Computed values

| crystal | space group | method | remark | iodine loss energy referenced to the elemental solid [eV per I atom] |
|---|---|---|---|---|
| InCs4I5 | No. 75 | r²SCAN+rVV10 | the crystal is unstable | 0.86 |